{"formula": "CuSeS", "sg": "P213, no. 198", "xc": "r2SCAN", "spectral width of the transparent region above the lowest plasmon frequency [eV]": 0.00, "width of the energy window where the principal components of Re ε differ in sign [eV]": 0.00, "plasma energy (minimum over polarisation directions) [eV]": 3.96, "LSPR quality factor −ε′/ε″ (λ = 633 nm)": 0.00}
{"formula": "zincblende magnesium sulfide", "case": "element: Mg", "xc": "r2SCAN, with a core hole", "mean Mg 2p3/2 core-level binding energy from core-hole calculations [eV]": 48.73, "site-to-site spread in Mg 2p3/2 binding energy (max − min) [eV]": 0.00}